First-principles data

SbGa4As5 (I-4, No. 82); GFN1-xTB (tight binding) (remark: without LO-TO splitting); ω_max(Γ): 217 cm^-1